At the DFT-HSE06 level, inverse spinel Al₂MgO₄ [P4₁22] shows a calculated least direct gap of 7.06 eV.

At the r2SCAN+rVV10 level, a (100)-oriented surface of Pr₂VO₈As [I4̄m2] (remark: 4f levels left out) shows a semilocal electron affinity of 3.99 eV and a semilocal ionisation energy of 7.86 eV.